{"formula": "ZnSe", "case": "-1.6% biaxial strain in the (001) plane", "measured": "unstrained ZnSe (F-43m): band gap 2.7 eV (bulk)", "xc": "DFT (PBEsol)", "theoretical smallest direct gap [eV]": 1.242}